| crystal | symmetry | case | theory | remark | result |
|---|---|---|---|---|---|
| germanium | #227 | 60° perfect dislocation, Burgers vector 1/2⟨110⟩, line along ⟨110⟩, glide plane (111), core structure: glide set, with a 5/7 ring and a single period, dipole array with cores 20 Å apart | r²SCAN | not checked against measurements; the cell has little or no gap, so it may not be converged | smallest bond angle (at the core) 79 degrees; largest bond angle (at the core) 151 degrees |
| pristine anatase TiO2(101) | - | Hf atom (in Cl3Hf; bonded to 3 Cl, and to 3 O of the surface) of the adsorbed product of the step HfCl4 → HfCl3* + Cl*, coverage 0.86 × 10¹⁴ cm⁻² | r2SCAN ΔSCF on r2SCAN+rVV10 geometries | not checked against measurements; the product may have lower forms; less sure for a transition metal in a compound | core-level Hf 4f7/2 binding-energy shift (relative to Hf bonded to 4 Cl in gaseous HfCl4) -1.78 eV; initial-state part of the Hf 4f7/2 shift (relative to Hf bonded to 4 Cl in gaseous HfCl4) -0.41 eV; final-state (screening) part of the Hf 4f7/2 shift (relative to Hf bonded to 4 Cl in gaseous HfCl4) -1.37 eV |
| the Σ33 (225)[1-10] symmetric tilt grain boundary in fcc Al | - | - | r²SCAN | not checked against measurements; a lower structure may exist; the work of separation may be too high; may not be converged; the cut leaves faces that lie above the crystal's plain ones; may depend on the cell's size | work of separation 1.84 J/m² |
| osmium | #194 | substitutional Hf solute on the Os site at the (0001) deformation fault (I2) | RPBE on r2SCAN geometries | not checked against measurements | segregation energy (on the site nearest the fault plane, negative if bound) -0.638 eV |
| hcp cobalt | #194 | substitutional hafnium atom (Hf_Co) | RPBE | this method missed its lab check | lowest principal value of the elastic dipole (positive if it expands the crystal) 10.8 eV; middle principal value of the elastic dipole (positive if it expands the crystal) 10.8 eV; highest principal value of the elastic dipole (positive if it expands the crystal) 12.5 eV |
| low-density a-InGaZnO4 (ρ = 5.24 g/cm³) | - | O atom (bonded to 1 Ga and 2 Zn at 1.83 to 1.95 Å), undefected host, quenched structure no. 8 | HSE06 on r2SCAN geometries | such values missed their lab check; a learned potential made the glass | quadrupole coupling C_Q of ¹⁷O 5.89 MHz |
| wurtzite AlN | P63mc | Si on N's site, charge 0, spin 1/2, about C1 symmetry, nucleus: Al with 3 N at 1.85 to 1.89 Å and 1 Si at 2.26 Å, 2.26 Å from the atom with the most spin | r2SCAN on HSE06 geometries | - | quadrupole coupling eQVzz/h of ²⁷Al 4.54 MHz; net spin on the atom (in its Voronoi cell) 0.106 electrons |
| amorphous 5:1:6 indium-gallium-zinc oxide | - | In atom (neighbours O at 2.10, 2.11, 2.12, 2.14 and 2.18 Å; nearest metal Zn at 2.96 Å; 4.4 Å from the defect) at an O vacancy (charge +1; the missing O was bonded to 1 In and 3 Zn; nearest metals Zn at 1.8 Å, In at 2.0 Å, Zn at 2.5 Å, Zn at 2.8 Å and Zn at 3.7 Å) | LAK on r2SCAN geometries | not checked against measurements; a learned potential made the glass; it may ionize in a larger cell; the isotropic part lacks core polarization; this form is never the stable one in HSE06 | isotropic ¹¹⁵In hyperfine coupling 41.2 MHz; principal ¹¹⁵In hyperfine value (smallest in size) 39.9 MHz; principal ¹¹⁵In hyperfine value (middle in size) 40.3 MHz; principal ¹¹⁵In hyperfine value (largest in size) 43.4 MHz |
| the gas-phase dissociative ionization e⁻ + SiMe2Br → SiMeBr⁺ + CH3 + 2 e⁻ | - | - | B2GP-PLYP-D3(BJ)//ωB97X-D3(BJ) | not checked against measurements | thermochemical threshold energy at 0 K 10.75 eV |
| rhodium metal | #225 | interstitial hydrogen atom (H_i) | r2SCAN + defect scattering theory | - | residual resistivity in the dilute limit 0.154 μΩ cm per at.% |
| rutile TiO2 with 4 In for Ti and 4 Sb for Ti in 8 formula units | - | lowest arrangement found, stress-free, space group P-421m, the ideal rutile cell's axes a ≤ b | PBEsol on r2SCAN+rVV10 geometries | not checked against measurements | mean Born effective charge of O along a -2.06 e; mean Born effective charge of O along b -2.06 e; mean Born effective charge of O along c -2.21 e |
| Pca21-phase HfO2 doped with 12.5% Gd and 6.25% Ce (cation-site basis) and containing 3.12% compensating O vacancies (O-site basis) | - | relaxed lattice parameters and positions (zero stress), one Hf26Gd4Ce2O62 SQS, no configurational averaging | HSE06 on r2SCAN+rVV10 geometries | not checked against measurements; the polar phase is strongly distorted; 4f levels left out | computed band gap (counting any defect levels) 3.52 eV |